First-principles data

ZrTi2SnSe8 [P2] was studied in MS1 (remark: doubtful: it includes the strain energy of another functional's geometry), where its ΔH<sub>mix</sub> relative to ZrSn<sub>3</sub>Se<sub>8</sub> (P2/m) and ZrTi<sub>3</sub>Se<sub>8</sub> (P2/m) equals 22.66 meV per atom. Within r²SCAN+D3(BJ), ordered Zr<sub>0.5</sub>Ti<sub>0.5</sub>SnSe<sub>4</sub> [#3] is found to have a ΔH<sub>mix</sub> relative to ZrSn<sub>3</sub>Se<sub>8</sub> (P2/m) and ZrTi<sub>3</sub>Se<sub>8</sub> (P2/m) of 20.55 meV per atom.